First-principles data

## wurtzite AlN with Be on 8.33% of the cation sites and Ti on 8.33% of the cation sites, stress-free, one quasi-random Al40Be4Ti4N48 cell, single domain
r2SCAN+rVV10 results
clamped-ion piezoelectric constant e33: -0.52 C/m²
internal-strain part of the piezoelectric constant e33: 2.28 C/m²
clamped-ion elastic constant C33: 452 GPa

## wurtzite GaN with Hf on 6.25% of the cation sites and compensating vacancies on 2.08% of the cation sites, stress-free, one quasi-random Ga44Hf3N48 cell, single domain
r2SCAN+rVV10 results
clamped-ion piezoelectric constant e33: -0.86 C/m²
internal-strain part of the piezoelectric constant e33: 1.79 C/m²
clamped-ion elastic constant C33: 442 GPa

## wurtzite GaN co-doped with Li (4.17% of cation sites) and P (4.17% of cation sites), no applied stress, one SQS realization with cell contents Ga44Li2P2N48, uniformly poled (one domain)
r2SCAN+rVV10 results
clamped-ion piezoelectric constant e33: -0.84 C/m²
internal-strain part of the piezoelectric constant e33: 1.61 C/m²
clamped-ion elastic constant C33: 464 GPa

## polar Pca2₁ HfO2 containing Sc on 6.25% of cation sites together with compensating O-site vacancies on 1.56% of O sites, (001) film with εxx = εyy = -2% in the film plane, one quasirandom Hf30Sc2O63 supercell, monodomain, index 1 for the long axis, index 3 for the polarization direction relative to fluorite
r2SCAN+rVV10 results
clamped-ion piezoelectric constant e33: 0.63 C/m²
internal-strain part of the piezoelectric constant e33: -1.32 C/m²
clamped-ion elastic constant C33: 468 GPa

## polar orthorhombic Hf0.5Zr0.5O2 whose cation sites are 3.12% La and 3.12% Y, with 1.56% of the O sites vacant to compensate, 0 GPa, Hf15Zr15LaYO63 quasirandom supercell, single configuration, single domain, 1-axis on the long axis, 3-axis on the polarization vector as defined from cubic fluorite
r2SCAN+rVV10 results
clamped-ion piezoelectric constant e33: 0.59 C/m²
internal-strain part of the piezoelectric constant e33: -2.17 C/m²
clamped-ion elastic constant C33: 424 GPa

## w-Zn0.67Mg0.33O containing uncompensated V_O at 2.08% of the O sites, no applied stress, one SQS realization with cell contents Zn32Mg16O47, uniformly poled (one domain)
r2SCAN+rVV10 results
clamped-ion piezoelectric constant e33: -0.49 C/m²
internal-strain part of the piezoelectric constant e33: 1.89 C/m²
clamped-ion elastic constant C33: 292 GPa

## wurtzite ZnO doped with Mg (25% of all cation sites), with the dopants filling adjacent c-planes in sequence, fully relaxed Zn36Mg12O48 supercell, single-domain
r2SCAN+rVV10 results
clamped-ion piezoelectric constant e33: -0.52 C/m²
internal-strain part of the piezoelectric constant e33: 1.94 C/m²
clamped-ion elastic constant C33: 298 GPa

## polar orthorhombic (Pca21) ZrO2 with Gd on 3.12% of the cation sites, Sc on 3.12% of the cation sites and compensating vacancies on 1.56% of the O sites, stress-free, one quasi-random Zr30GdScO63 cell, single domain, axis 1 the long one and 3 along the polarization as counted from fluorite
r2SCAN+rVV10 results
clamped-ion piezoelectric constant e33: 0.62 C/m²
internal-strain part of the piezoelectric constant e33: -2.10 C/m²
clamped-ion elastic constant C33: 418 GPa